Computed values

Ga2AgZr (P4/mmm, #123)
functional: PET-OMAD-S (machine-learned potential)
lowest optical phonon at the zone centre (negative if imaginary): 87.10 cm⁻¹

TaNi (P4/nmm), +1.5% biaxial strain in the (001) plane, other dimensions held
functional: DFT (r2SCAN)
lowest optical phonon at the zone centre (negative if imaginary): 136.5 cm⁻¹

hexagonal close-packed titanium, uniaxial ε_[11-20] = +1%, ε_⊥ = 0
functional: DFT-LDA
lowest optical phonon at the zone centre (negative if imaginary): 101.5 cm⁻¹

ZnAu2Pd (I-4m2, #119), lattice fixed to that of NiAu2Zn
functional: MACE-MPA-0 (machine-learned potential)
lowest optical phonon at the zone centre (negative if imaginary): 96.23 cm⁻¹

CaAgBi (P63mc)
functional: DFT (PBEsol)
lowest optical phonon at the zone centre (negative if imaginary): 57.42 cm⁻¹

γ-gallium(II) selenide (R3m, #160), +3% shear deformation between [11-20] and [1-100]
functional: r²SCAN+D3(BJ)
lowest optical phonon at the zone centre (negative if imaginary): 58.93 cm⁻¹

ordered ZnSe0.6Te0.4 (R3m, #160)
functional: Stillinger-Weber (force field)
lowest optical phonon at the zone centre (negative if imaginary): 38.87 cm⁻¹

ordered Cd0.5Zn0.5S0.5Se0.5 (P3m1, #156)
functional: DFT (r2SCAN)
lowest optical phonon at the zone centre (negative if imaginary): 25.00 cm⁻¹
mean electronic relative permittivity: 5.909
long-wavelength refractive index (mean over directions): 2.431

RhHf3 (Fm-3m, #225)
functional: DFT (r2SCAN)
lowest optical phonon at the zone centre (negative if imaginary): 108.9 cm⁻¹
electrons' mean free path at 300 K: 1.669 nm

ZnAsS3 (C2/m, #12), (001)-plane biaxial strain: +1.5%
functional: DFT-LDA
lowest optical phonon at the zone centre (negative if imaginary): 25.71 cm⁻¹

1T-hafnium disulphide (P-3m1, #164), external pressure of 8 GPa
functional: HSE06+D3
lowest optical phonon at the zone centre (negative if imaginary): 180.7 cm⁻¹

Ni2ZrSc (Fm-3m, #225)
functional: DFT (PBEsol)
lowest optical phonon at the zone centre (negative if imaginary): 68.91 cm⁻¹